* Hf3Pt4Si4 (space group No. 12), arsenic at the silicon position (As(Si)) (next to 3 Hf and 6 Pt), 1 in 12: rev-vdW-DF2 electronic DOS in a window of about ±0.4 eV centered on the Fermi energy 0.336 states/eV per atom
* VCuAl (space group No. 107), neutral vacant vanadium site (Va(V)), 27-atom cell: PBEsol electronic DOS in a window of about ±0.4 eV centered on the Fermi energy 0.536 states/eV per atom
* CuPdAu7 (space group No. 149): PET-OMAD-S (machine-learned potential) compression modulus 166 GPa
* Zr2InN (space group No. 11), phosphorus at the nitrogen position (P(N)), 1 in 8: PBEsol electronic DOS in a window of about ±0.4 eV centered on the Fermi energy 0.525 states/eV per atom
* ZrTeHI (space group No. 160), ultrathin sheet, 1 layer: rVV10 (remark: doubtful) E_vac − E_VBM 4.60 eV
* niobium diselenide (NbSe2) (space group No. 194), germanium at the selenium position (Ge(Se)) (site 2 of 2), 1 in 32: r2SCAN+rVV10+SOC (remark: doubtful) substitution energy E_sub 2.80 eV
* Hf2PtSe4Te2 (space group No. 8): HSE06+D3 cell parameter a 19.05 Å, b 3.799 Å, unit cell dimension c 6.405 Å, mass per unit volume 8.050 g cm⁻³, average nearest-neighbor distance 2.607 Å, angle between the a and c axes of the conventional cell 91.07 °
* CaLaZn(1 1 0) slab (space group No. 107), 5.1 Å film: r2SCAN+SOC work function 2.98 eV
* AuPd2InSn2(11-20) slab (space group No. 164), 4.6 Å film: PBEsol electronic DOS in a window of about ±0.2 eV centered on the Fermi energy 0.533 states/eV per atom
* TiVN(1 0 0) slab (space group No. 14), 10.0 Å film: SevenNet-l3i5 (machine-learned potential) surface energy 1.88 J m-2
* MgAlFe2Ni4C2 (space group No. 139): HSE06 (remark: doubtful: a missing or small moment may come from starting with too little spin, or none) compression modulus 224 GPa
* Y3RhGa3Sn2 (space group P-62m), (10-10) surface, 18.6 Å film: r2SCAN+SOC electronic DOS in a window of about ±0.2 eV centered on the Fermi energy 0.344 states/eV per atom
* RhPt2Al3(1 1 0) slab (space group No. 123), 6.2 Å film: r2SCAN+SOC calculated E_gap 0.00 eV
* Sc3In2AlN6 (space group No. 164), neutral aluminum antisite on the indium site (Al(In)), 36-atom cell, from the pure elements: LDA (remark: doubtful: it includes the strain energy of another functional's geometry) energy of formation -2.41 eV
* Zn3S2Se (space group No. 4), aluminum at the zinc position (Al(Zn)) (site 2 of 3), 1 in 12: r2SCAN+rVV10 substitution energy E_sub 1.41 eV
* MnRuNiAl (space group No. 216): r2SCAN electronic DOS in a window of about ±0.4 eV centered on the Fermi energy 0.521 states/eV per atom, electron spin polarization in an energy window around E_F 74.90 %, max. atomic spin moment m_s 3.485 μ_B
* Sr4PdZn3 (space group No. 25): r2SCAN cell parameter a 4.527 Å, b 4.548 Å, unit cell dimension c 11.78 Å
* MoReS3Se (space group Cm), neutral S vacancy (site 3 of 6), 24-atom cell: optB88-vdW electronic DOS in a window of about ±0.4 eV centered on the Fermi energy 0.381 states/eV per atom
* InGaAl3Sb5 (space group P1), Hg substituting for Al (site 3 of 3), 1 in 9: r2SCAN (remark: doubtful) substitution energy E_sub 1.08 eV
* SrIn5(10-10) slab (space group No. 191), 17.9 Å film: r2SCAN+rVV10 work function 4.13 eV
* RbGaBiH (space group P3m1): LDA calculated electronic gap between occupied and empty levels 0.000 eV
* SrCa2YPd (space group No. 123), neutral vacant calcium site (Va(Ca)) (site 2 of 2), 30-atom cell: PBEsol electronic DOS in a window of about ±0.4 eV centered on the Fermi energy 0.948 states/eV per atom
* Ca3Ni8In (space group No. 160), neutral vacant nickel site (Va(Ni)) (site 3 of 4), 36-atom cell: AM05 electronic DOS in a window of about ±0.4 eV centered on the Fermi energy 0.906 states/eV per atom
* In5Bi2Te (space group Fmm2), neutral Bi-on-Te antisite, 32-atom cell, from the pure elements: MS0 (remark: doubtful: it includes the strain energy of another functional's geometry) energy of formation 0.44 eV